DFT (r2SCAN) gives Ti<sub>4</sub>ZnN<sub>2</sub>(130) (Cmcm) a work function of 3.80 eV.
DFT (r2SCAN) predicts that Y<sub>4</sub>InAl<sub>3</sub> (P4/mmm) has a density of 4.74 g/cm³, an energy above competing phases of 58 meV/atom, a cohesive energy of 4.19 eV/atom and a states at Fermi level of 0.33 per eV per atom.